{"compound": "TaWCo6", "space_group": "P4/mmm", "system": "+1.6% biaxial strain in the (001) plane, other dimensions held", "method": "r2SCAN", "mean distance to the closest neighbouring atom [Å]": 2.533, "shortest W–neighbor distance in the first coordination shell [Å]": 2.520, "longest W–neighbour distance in the first coordination sphere [Å]": 2.573}
{"compound": "NaLuS2 (sodium lutetium sulfide)", "space_group": "R-3m", "system": "+3.6% shear strain between [1-100] and [11-20]", "method": "PBE", "mean distance to the closest neighbouring atom [Å]": 2.731, "shortest S–neighbor distance in the first coordination shell [Å]": 2.681, "longest S–neighbour distance in the first coordination sphere [Å]": 2.951}
{"compound": "SiSn", "space_group": "Imm2", "system": "+2.4% biaxial strain in the (001) plane, other dimensions held", "method": "PBE", "mean distance to the closest neighbouring atom [Å]": 2.612, "shortest Si–neighbor distance in the first coordination shell [Å]": 2.512, "longest Si–neighbour distance in the first coordination sphere [Å]": 2.673}
{"compound": "CrTaN2", "space_group": "P4/mmm", "system": "on the lattice of TiTaN2", "method": "PBE", "mean distance to the closest neighbouring atom [Å]": 2.162, "⟨d_NN⟩ (Cr site, 6-fold coordination) [Å]": 2.170}
{"compound": "CdMg5O6", "system": "2D sheet", "method": "PBEsol", "mean distance to the closest neighbouring atom [Å]": 1.985, "vertical distance between the top and bottom atoms [Å]": 1.119, "cell length a [Å]": 4.018, "b lattice parameter [Å]": 11.64, "⟨d_NN⟩ (Mg site, 4-fold coordination) [Å]": 2.009}
{"compound": "Sn3SeTe2", "space_group": "P-3m1", "system": "-2.25% biaxial strain in the (0001) plane, other dimensions held", "method": "PBEsol", "mean distance to the closest neighbouring atom [Å]": 3.019, "shortest Te–neighbor distance in the first coordination shell [Å]": 3.086, "longest Te–neighbour distance in the first coordination sphere [Å]": 3.090}
{"compound": "In4AsPSb2", "space_group": "Pm", "system": "+2% uniaxial strain along [100], other dimensions held", "method": "PBE", "mean distance to the closest neighbouring atom [Å]": 2.698, "shortest In–neighbor distance in the first coordination shell [Å]": 2.608, "longest In–neighbour distance in the first coordination sphere [Å]": 2.894}
{"compound": "Sn3GeSi2N8", "space_group": "Pm", "system": "+3% biaxial strain in the (001) plane, other dimensions held", "method": "PBEsol", "mean distance to the closest neighbouring atom [Å]": 1.856, "shortest Sn–neighbor distance in the first coordination shell [Å]": 2.002, "longest Sn–neighbour distance in the first coordination sphere [Å]": 2.099}